[r²SCAN+U] cubic MgIn2VF6 [No. 225]: principal EFG component V_zz at the Mg site = 0.00 ×10²¹ V/m², principal EFG component V_zz at the In site = 0.00 ×10²¹ V/m², principal EFG component V_zz at the V site = 0.00 ×10²¹ V/m², principal EFG component V_zz at the F site = 5.63 ×10²¹ V/m², EFG asymmetry (F) = 0.00